crystal	space group	system	experiment	functional	remark	result
EuLiP	#194	-	-	DFT-LDA	-	average DOS within approximately ±0.2 eV of the Fermi level 1.398 states/eV per atom; spin polarization near the Fermi level 98.23 %; max. atomic spin moment m_s 6.738 μB
wurtzite beryllium oxide	-	-	band gap = 10.5 eV (wurtzite, approximate value)	GGA-PBEsol	-	calculated bandgap energy 7.47 eV
YAuOS	#67	(001)-plane biaxial strain: +1%	-	B3LYP	-	calculated minimum vertical band gap 1.719 eV
C2HgN2Se2	#12	at a pressure of 1 GPa	-	DFT-LDA	-	atomic volume 17.7 Å³ per atom
AcCuF6	#166	-	-	TASK	not the ground state	max. atomic spin moment m_s 1.178 μB
RbYIn2I6	#146	-	-	r2SCANh	-	calculated minimum vertical band gap 3.419 eV
Mn2MoN	#166	-	-	DFT-LDA	not the ground state; doubtful: it includes the strain energy of another functional's geometry	total energy with respect to the P-6m2 structure 121.6 meV atom⁻¹
Hf2TiRu	#123	(001)-plane biaxial strain: +1.5%	-	OFR2	-	average DOS within approximately ±0.2 eV of the Fermi level 1.312 states/eV per atom; mean Fermi velocity ⟨v_F⟩ 2.884 10⁵ m/s; direction-averaged in-plane stress σ_ip (positive for tension) 3.588 GPa
SnReS4	C2/m	at 4 GPa	-	LDA+SOC	-	average DOS within approximately ±0.2 eV of the Fermi level 0.617 states/eV per atom; max. atomic spin moment m_s 0.000 μB
Mg2Co2Pb	#127	-	-	r2SCAN meta-GGA	-	magnetic moment 0.57 μB per atom
C6H8I2N2Ni	#13	-	-	HSE06 hybrid DFT	-	calculated minimum vertical band gap 2.991 eV; directionally averaged hole effective mass (harmonic mean) 1.220 m₀
BaCo2F6	#162	-	-	rSCAN	-	magnetic moment 0.67 μB per atom
MgAgInSe2S	#1	P1 ordering, 56% unlike pairs	-	HSE06 hybrid DFT	-	calculated bandgap energy 1.49 eV
Sr2LuO3F	P4/nmm	-	-	HSE06 hybrid DFT	-	calculated bandgap energy 4.60 eV
Sr2OsRhO6	R-3	-	-	CHGNet 0.3.0 (machine-learned potential)	-	elastic constant C44 25.00 GPa; Poisson's ratio (Voigt–Reuss–Hill average) 0.403; polycrystalline P-wave velocity 4.821 km s⁻¹; v_t (polycrystal) 1.944 km s⁻¹; elastic Debye temperature θ_D 281.1 K
Sn3Si4C2Ge5	#160	-	-	TASK	-	calculated bandgap energy 0.00 eV